Formula	Symmetry	Functional	Computed onset–gap separation (E$_{onset}$ − E$_{gap}$) [eV]	Direct absorption onset at α = 10 μm⁻¹ [eV]	Absorption coefficient at 589 nm from direct transitions [per μm]	Ideal PCE at 0.5 μm absorber thickness (direct transitions only) [%]
HgH$_2$S	C2/m	r2SCAN+rVV10 shifted to the HSE06 gap	0.92	2.57	0.084	8.4
CuCdBr4	P21/c	r2SCAN+rVV10 shifted to the HSE06 gap	0.06	2.25	0.00	19.1
AgSbSCl2	Cmcm	r2SCAN+rVV10 shifted to the HSE06 gap	0.64	3.08	0.41	13.4
PuBiRb$_2$S$_4$	P2/m	r2SCAN+rVV10 shifted to the HSE06 gap	0.48	4.03	0.00	5.0